Computed values

According to DFT-r2SCAN, Cs$_{2}$PdAs$_{2}$ (space group Cmcm) has a mass density of 5.04 g cm⁻³, an energy relative to competing phases of -81 meV atom⁻¹ and an energy of cohesion of 2.89 eV per atom. At the r²SCAN+U level, LiMn$_{2}$Cr$_{3}$O$_{8}$ (space group R3m) shows a mass density of 4.58 g cm⁻³ and an energy relative to competing phases of 7 meV atom⁻¹. According to r²SCAN+rVV10, chalcopyrite TlAgTe$_{2}$ has a mass density of 6.82 g cm⁻³, an energy relative to competing phases of 70 meV atom⁻¹ and an energy of cohesion of 2.75 eV per atom. At the DFT-PBE level, Sc2PdPt (space group Fm-3m) shows a mass density of 9.00 g cm⁻³, an energy relative to competing phases of -23 meV atom⁻¹, an energy of cohesion of 5.45 eV per atom and a density of states at the Fermi level of 0.64 per eV per atom. At the DFT-r2SCAN level, zinc telluride (space group P6$_{4}$22) shows a mass density of 6.18 g cm⁻³, an energy relative to competing phases of 161 meV atom⁻¹ and an energy of cohesion of 2.28 eV per atom. Experimentally, ZnTe (F-43m) has a cohesive energy of 2.31 eV per atom (Born-Haber cycle). Experimentally, ZnTe (cubic, F-43m) has a density of 5.51 g/cm³ (298 K). According to DFT-PBE, Mg6SiSb2Te (space group P-4m2) has a mass density of 3.20 g cm⁻³, an energy relative to competing phases of 12 meV atom⁻¹ and an energy of cohesion of 2.54 eV per atom. According to r²SCAN+rVV10, bismoclite (bismuthyl chloride) has a mass density of 7.76 g cm⁻³, an energy relative to competing phases of -121 meV atom⁻¹ and an energy of cohesion of 3.74 eV per atom. As measured, BiOCl (P4/nmm) has a density of 7.5 g/cm³ (bismoclite). At the DFT-r2SCAN level, BaNdMn$_{2}$O$_{5}$ (space group P4/mmm) shows a mass density of 6.52 g cm⁻³, an energy relative to competing phases of -44 meV atom⁻¹ and a density of states at the Fermi level of 0.08 per eV per atom. According to r²SCAN+rVV10, Cs$_{2}$PtI$_{5}$ (space group P4/mmm) has a mass density of 5.13 g cm⁻³, an energy relative to competing phases of 38 meV atom⁻¹ and an energy of cohesion of 2.87 eV per atom. At the DFT-r2SCAN level, Pt$_{2}$HfIn (space group P6$_{3}$/mmc) shows a mass density of 15.09 g cm⁻³, an energy relative to competing phases of 131 meV atom⁻¹, an energy of cohesion of 5.87 eV per atom and a density of states at the Fermi level of 0.18 per eV per atom. At the DFT-r2SCAN level, IrCd$_{2}$ (space group P4/mmm) shows a mass density of 11.02 g cm⁻³ and a density of states at the Fermi level of 0.37 per eV per atom. At the DFT-PBEsol level, Rb$_{2}$TaSbO$_{6}$ (space group C2/m) shows a mass density of 5.71 g cm⁻³.